Calculated properties

We ran hybrid DFT (HSE06) on B4LaW (Pbam, No. 55) and found that its calculated band gap E_g is 0.42 eV.
When Au3GaSn2 (I4/mmm, No. 139) is calculated with DFT (r2SCAN), the reflectance at a wavelength of 450 nm is 85 %, the reflectance at a wavelength of 550 nm is 83 %, the reflectance at a wavelength of 633 nm is 80 % and the reflectance at a wavelength of 650 nm is 79 %.
When TiTa2VC4 (P2/m) is calculated with DFT (r2SCAN), the density of states at the Fermi level is 0.31 per eV per atom.
We ran DFT (r2SCAN) on MgPd5S (P4/mmm, No. 123) and found that its reflectance at a wavelength of 450 nm is 53 %, its reflectance at a wavelength of 550 nm is 58 %, its reflectance at a wavelength of 633 nm is 65 % and its reflectance at a wavelength of 650 nm is 67 %.
We ran DFT (r2SCAN) on La2MnIr2 (Immm) and found that its bulk resistivity times mean free path along the axis where the product is largest is 27.7 ×10⁻¹⁶ Ω m².
We ran DFT (r2SCAN) on GeMo6Pt (Pm-3, No. 200) and found that its bare intraband plasma frequency ħω_p is 3.48 eV, its lowest plasmon energy ħω_pl is 18.22 eV, its opaque-surface solar absorptance α_sol is 34 %, its daylight transmission at 10 nm thickness is 10 % and its mean imaginary part of the interband dielectric function from 800 to 2500 nm is 67.
When Zr2NiRh (Amm2) is calculated with DFT (r2SCAN), the K_0 is 158 GPa.
We ran r²SCAN+rVV10 on TaCl4 (C2/m) and found that its C44 is 8.0 GPa, its C55 is 5.2 GPa, its C66 is 8.1 GPa, its C15 is -2.7 GPa, its C25 is 1.2 GPa and its C35 is 0.5 GPa.
We ran DFT (r2SCAN) on Ag7Cu2 (I4/mmm, No. 139) and found that its V/N is 16.0 A^3/atom.
When K2ZrTe3O12 (R-3m) is calculated with DFT (r2SCAN), the nearest-neighbour Te–O distance is 1.87 angstrom, the nearest-neighbour Zr–O distance is 2.07 angstrom and the nearest-neighbour K–O distance is 3.14 angstrom.
We ran r²SCAN+rVV10 on Rb3Nb2S11 (P21/c) and found that its Bader volume averaged over Rb sites is 28.3 Å^3, its Bader volume averaged over Nb sites is 12.2 Å^3 and its Bader volume averaged over S sites is 29.3 Å^3.
When CoGa2Rh (P4/mmm, No. 123) is calculated with r²SCAN + SOC, the local orbital moment on Co for spin quantisation along the c axis is 0.047 μ_B and the local orbital moment on Co for spin quantisation along the a axis is 0.047 μ_B.
We ran DFT (r2SCAN) on Ba2BrH2IO2 (P3m1, No. 156) and found that its n-type DOS effective mass is 0.41 m_e, its effective conduction band density of states (300 K) is 6.6e+18 cm^-3, its energy separation between the two lowest conduction bands is 0.62 eV, its hole mass is 2.1 m_e, its hole DOS effective mass is 4.8 m_e and its effective density of states in the valence band at 300 K is 2.6e+20 cm^-3.
We ran r²SCAN+rVV10 on AcNaSr2Te4 (P2/m, No. 10) and found that its centre of gravity of the occupied Te 5p states with respect to the top of the valence band is -1.37 eV.
When Cu2NiSe2 (Ibam, No. 72) is calculated with DFT (r2SCAN), the EFG V_zz (Cu) is -1.67 ×10²¹ V/m², the asymmetry parameter of the electric field gradient at Cu is 0.03, the magnitude of C_Q(Cu) is 8.90 MHz, the maximum copper nuclear quadrupole resonance (NQR) frequency is 4.45 MHz, the EFG V_zz (Ni) is 0.36 ×10²¹ V/m² and the asymmetry parameter of the electric field gradient at Ni is 0.30.
When AuCaLaSi3 (Fmmm, No. 69) is calculated with DFT (r2SCAN), the intraband plasma frequency is 3.03 eV, the root-mean-square Fermi velocity is 4.15 ×10⁵ m/s, the λ × ρ_0 is 23.9 ×10⁻¹⁶ Ω m², the ω_p,min is 2.62 eV, the highest plasma frequency ω_p in any direction is 3.67 eV and the resistivity × MFP along the best axis is 16.8 ×10⁻¹⁶ Ω m².